Computed values

* cubic Rb₇LiO₄ in P4̄3m, cubic: r2SCAN meta-GGA (remark: doubtful: the cell and its end members may not have kept one structure) energy of mixing from Li2O and Rb2O in the Fm-3m structure 159.5 meV/atom
* cubic RbLi₇O₄ in P4̄3m, cubic: RPA@r2SCAN (remark: doubtful: the cell and its end members may not have kept one structure) energy of mixing from Li2O and Rb2O in the Fm-3m structure 317.4 meV/atom